DFT results

When an In atom (neighbours O at 2.09, 2.12, 2.13, 2.18 and 2.27 Å; nearest metal Ga at 3.06 Å; 4.82 Å from the defect) at an O vacancy (charge +1; the missing O was bonded to 3 In and 1 Zn; nearest metals In at 1.8 Å, Zn at 1.9 Å, In at 2.5 Å, In at 2.6 Å and Ga at 3.5 Å) in amorphous form of InGaZnO4 is calculated with r2SCAN meta-GGA (remark: a learned potential made the glass; this form is never the stable one in HSE06), the net s spin on the atom (in its PAW sphere) is 0.002 electrons, the net p spin on the atom (in its PAW sphere) is 0.001 electrons and the net d spin on the atom (in its PAW sphere) is 0.001 electrons.